DFT results

[r2SCAN+rVV10] barium rhodium antimonide BaRhSb in P213: density of states at the Fermi level = 0.25 per eV per atom
[r²SCAN] Ni7SbP2 in I4/mmm: EFG V_zz (Sb) = 0.74 ×10²¹ V/m², (V_xx − V_yy)/V_zz at the Sb site = 0.00, Sb quadrupolar coupling constant C_Q (absolute value) = 9.77 MHz, frequency of the uppermost Sb NQR line = 2.93 MHz, EFG V_zz (P) = 1.40 ×10²¹ V/m², (V_xx − V_yy)/V_zz at the P site = 0.00
[r2SCAN+U] Sr16V12O39 in P1: electron band mass = 0.69 m0
[r2SCAN+rVV10] potassium indium zirconium chloride KInZrCl6 in P-31c: average volume per atom = 31.1 A^3/atom
[r²SCAN] lanthanum nickel phosphide LaNi5P2 in Immm: mean atoms-in-molecules (AIM) basin volume for La = 19.3 Å^3, mean atoms-in-molecules (AIM) basin volume for Ni = 12.1 Å^3, mean atoms-in-molecules (AIM) basin volume for P = 14.3 Å^3
[r²SCAN] intermetallic SrIrZn3 in C2/m: ratio of absorption cross-section to particle volume for a small sphere suspended in water at wavelengths of 400 to 700 nm = 21 μm²/μm³, ratio of absorption cross-section to particle volume for a small sphere suspended in water at wavelengths of 700 to 1350 nm = 6.4 μm²/μm³
[r²SCAN] zirconium iron silicide Zr2FeSi2 in Immm: plasma energy ħω_p = 2.62 eV, root-mean-square Fermi velocity = 2.88 ×10⁵ m/s, product of electrical resistivity ρ and carrier mean free path λ = 21.6 ×10⁻¹⁶ Ω m², minimum unscreened plasma frequency = 2.54 eV, largest intraband plasma frequency = 2.69 eV, electrical resistivity times electron mean free path (ρ·λ) for transport along the best axis = 20.7 ×10⁻¹⁶ Ω m²
[r2SCAN with spin–orbit coupling] CeH2CP2O6 in C2/m: valence-band spin splitting = 0.00 meV, valence-band spin-splitting constant = 0.00 eV Å, spin-orbit-induced spin splitting in the conduction band = 0.00 meV, CB spin-splitting coefficient α = 0.00 eV Å
[r²SCAN] calcium platinum copper silicide Ca2Pt4CuSi3 in P-4m2: electronic density of states N(E_F) with SO coupling = 0.52 per eV per atom, E_coh with spin-orbit coupling = 5.17 eV per atom
[r²SCAN] cobalt gallium aluminum boride Co5GaAl2B2 in P4/mbm: average volume per atom = 10.0 A^3/atom
[r2SCAN+rVV10] magnesium telluride in P4/nmm: EFG V_zz (Mg) = 0.79 ×10²¹ V/m², (V_xx − V_yy)/V_zz at the Mg site = 0.00, Mg quadrupolar coupling constant C_Q (absolute value) = 3.80 MHz, frequency of the uppermost Mg NQR line = 1.14 MHz, EFG V_zz (Te) = -4.89 ×10²¹ V/m², (V_xx − V_yy)/V_zz at the Te site = 0.00
[r2SCAN+U] lithium nickel manganese oxide Li3NiMn3O8 in P-1: hole effective density of states (Nv) at 300 K = 3.4e+19 cm⁻³, energy separation to the next valence band of the same spin = 1.42 eV, depth of the opposite-spin valence-band top below the VBM = 0.45 eV
[r²SCAN] Ca2LaSbN in P4/mmm: Ca 3d PDOS at E_F (states/eV/Ca atom) = 0.43, La 5d PDOS at E_F (states/eV/La atom) = 0.97, La 4f PDOS at E_F (states/eV/La atom) = 0.081, Sb 5s PDOS at E_F (states/eV/Sb atom) = 0.012, Sb 5p PDOS at E_F (states/eV/Sb atom) = 0.055, N 2p PDOS at E_F (states/eV/N atom) = 0.024
[r²SCAN] titanium vanadium carbide Ti5VC5 in C2/m: modulus of rigidity (G) = 163 GPa, elastic modulus (E) = 397 GPa, Poisson's ratio = 0.22, mass density = 4.92 g/cm^3, modulus of hydrostatic compression = 236 GPa, universal anisotropy index A^U = 0.06
[r²SCAN] sodium calcium dysprosium fluoride NaCaDyF6 in P3: m_h (∥ ab) = 12 m0, hole mass parallel to the c-axis = 5.6 m0
[HSE] europium(II) thiocyanate in C2/c: calculated minimum direct band gap = 2.92 eV